RbPuO4 (P21/c) | DFT-r2SCAN | DOS effective mass md* of the conduction band 5.8 mₑ | effective DOS Nc (T = 300 K) 3.5e+20 cm^-3 | separation between the lowest conduction band and the next one of the same spin 0.00 eV | exchange splitting between the conduction band minima of the two spin channels 0.03 eV | effective mass of a hole (m*h) 12 mₑ | density-of-states mass md* for holes 13 mₑ
C13H10BrNO (#4) | r²SCAN + spin-orbit coupling | energy separation of the spin-split valence bands 0.00 meV | SOC-induced conduction-band spin splitting 0.00 meV